{"formula": "ThCd2(10-11) surface", "sg": "#191", "case": "slab thickness = 15.9 Å", "xc": "r2SCAN", "remark": "doubtful", "density of states within about 0.2 eV of the Fermi level [states/eV per atom]": 0.655}